Simulation summary

monoclinic indium vanadate (C2/m), In-site Mn (site 2 of 2), 1 in 4 by RS-DDH (remark: doubtful) => theoretical maximum bandgap in the neighbourhood of the Fermi energy 3.335 eV
GaIrO6Sr (P312), Ga-site Zn, 1 in 6 by r²SCAN => density of electronic states g(E) within roughly 0.4 eV on either side of the Fermi level 0.623 states/eV per atom
Bi2CdO6Pb (R3), O-site S (site 1 of 2), 1 in 24 by HSE => unit-cell edge length a 6.166 angstrom, lattice constant c 15.50 angstrom, average of the 4 shortest interatomic distances from the doping site 2.643 angstrom, volumetric strain based on volume per atom 5.432 %
Hf2Se6Sn (P-31m) by HSE12 => theoretical bandgap 0.9 eV
Co2IrSc4 (10-11) surface (R-3m), 11.2 Å film by optPBE-vdW => theoretical bandgap 0.0 eV
trititanium aluminide (100) surface (I4/mmm), 7.9 Å film by HSE => theoretical bandgap 0.0 eV [measured: bulk Ti3Al (P63/mmc): band gap = 0 eV (metallic, no gap)]
CrN5Nb4 (001) surface (I4/m), 6.5 Å film by r2SCAN+rVV10 => work function 3.1 eV
BaP2V2 (I4/mmm), P-site As, 1 in 10 by PET-OMAD-S (machine-learned potential) => substitution energy E_sub 0.5 eV